Computed values

## Re2SSe3, isolated sheet, in the unit cell of W2SSe3
r2SCAN meta-GGA results
remark: doubtful
work function φ: 4.42 eV

## In3AlB2N6 (Cm), in the unit cell of Ga3AlB2N6
DFT (PBEsol) results
remark: doubtful
directionally averaged hole effective mass (harmonic mean): 0.638 m0

## Zn5S3SeTe (Imm2), -1.5% biaxial strain in the (001) plane
WC results
remark: doubtful
directionally averaged hole effective mass (harmonic mean): 0.452 m0

## VNbS4 (Cmmm)
DFT (PBEsol) results
mean density of states in a window of roughly ±0.2 eV centred on E_F: 0.648 states/eV per atom

## Zn7SSe6 (Imm2)
PET-OMAD-S (machine-learned potential) results
lowest Γ-point phonon frequency excluding acoustic modes (imaginary reported as negative): 40.33 cm-1

## iron monosilicide (Fm-3m)
TPSS results
remark: not the ground state
mean density of states in a window of roughly ±0.2 eV centred on E_F: 1.354 states/eV per atom
mean carrier speed at the Fermi energy: 3.144 10⁵ m/s
spin polarisation in the vicinity of the Fermi level: -56.42 %
maximum local spin moment: 1.656 μ_B

## strontium hydride fluoride (F-43m), -0.75% isotropic strain within the (001) plane
DFT (PBE) results
average volume per atom: 16.7 Å^3/atom

## HfRu2TiO8 (P4mm)
SevenNet-l3i5 (machine-learned potential) results
average volume per atom: 9.9 Å^3/atom

## ZnFeNiO4 (Imma), -0.5% isotropic strain within the (100) plane
CHGNet 0.3.0 (machine-learned potential) results
average volume per atom: 10.6 Å^3/atom

## ZrGePbO6 (P2)
DFT (PBE) results
remark: doubtful
directionally averaged hole effective mass (harmonic mean): 4.026 m0

## KCaZrTaO6 (F-43m)
r2SCAN meta-GGA results
electron effective mass m*: 0.49 m0

## perovskite lanthanum vanadium trioxide (Pnma), -1% isotropic strain within the (001) plane
DFT (PBE) results
magnetization M: 0.40 μ_B/atom